First-principles data

Task: estimate the SCAN result for Al3InN4 in Pm-3m (-1% uniaxial strain along [110]).
Answer: mean electron mass 0.36 m_e

Task: estimate the DFT-PBE result for Si2CGe in Cm (+1% uniaxial strain along [100]).
Answer: calculated band gap 0.00 eV

Q: What does DFT-PBEsol give for SnSiO4 in Pmmm, No. 47 (at 5 GPa)?
A: The volume is 9.9 Å³/atom.

Task: estimate the PET-OMat-S (machine-learned potential) result for CaTiGa4 in P6/mmm.
Answer: elastic constant C44 50.16 GPa, Poisson's ratio (Hill average) 0.280, longitudinal speed of sound in a polycrystal 4.350 km/s, transverse speed of sound in a polycrystal 2.405 km/s and elastic Debye temperature 299.6 K

Q: What does DFT-PBEsol give for Mg4As2Se in P-6m2, No. 187?
A: The calculated smallest direct gap is 0.648 eV.

Q: What does SevenNet-l3i5 (machine-learned potential) give for LuAu2In in Fm-3m, No. 225 (-3% biaxial strain in the (001) plane)?
A: The energy relative to the unstrained cell is 7.604 meV/atom and the mean in-plane stress, positive in tension is -1.808 GPa.

Task: estimate the DFT-PBE result for NiSi2 (nickel disilicide) in Fm-3m, No. 225.
Answer: density of states within about 0.2 eV of the Fermi level 0.298 states/eV per atom, mean Fermi velocity 6.909 10⁵ m/s, shear modulus (Hill average) 47.19 GPa, Young's modulus (Hill average) 127.6 GPa, elastic constant C11 178.8 GPa and elastic constant C12 125.7 GPa

Q: What does PET-OMat-S (machine-learned potential) give for Ir2Ni2SiGe3 in Pm, No. 6?
A: The volume is 14.4 Å³/atom.

Task: estimate the GW (G0W0 from PBE) result for AlTaO4 (aluminum tantalate) in I-4m2, No. 119 (-2% biaxial strain in the (001) plane).
Answer: calculated smallest direct gap 4.084 eV

Task: estimate the DFT-PBEsol result for 14H-silicon carbide (at 5 GPa).
Answer: change in volume -2.133 %

Task: estimate the SevenNet-l3i5 (machine-learned potential) result for KSn4P3O12 in R3c, No. 161 (+1.2% biaxial strain in the (0001) plane) (remark: doubtful: this method may have relaxed the cell to another structure than the given one).
Answer: energy relative to the unstrained cell 0.438 meV/atom and mean in-plane stress, positive in tension 0.306 GPa

Q: What does PBE+D3(BJ) give for NbW3S8 in Pmm2, No. 25 (-1% biaxial strain in the (010) plane)?
A: The longest distance from S to its first shell of neighbours is 2.442 Å and the strain normal to the (010) plane is 0.278 %.